Computed values

Q: What does LAK with a full core hole on r²SCAN geometries give for an O atom (neighbours Ga at 1.79 Å (which has 4 O), Zn at 2.01 Å (5 O), In at 2.06 Å (6 O)) in amorphous InGaZnO4 generated with a cooling rate of 270 K/ps (quenched, defect-free, sample ID 8, 1 eV broadening applied, energy calibrant: measured ZnO peak) (remark: not checked against measurements; a learned potential made the glass)?
A: The peak cross-section of the O K-edge absorption (1st of 3 peaks) is 0.95 Mb, the peak cross-section of the O K-edge absorption (2nd of 3 peaks) is 0.56 Mb and the peak cross-section of the O K-edge absorption (3rd of 3 peaks) is 0.56 Mb.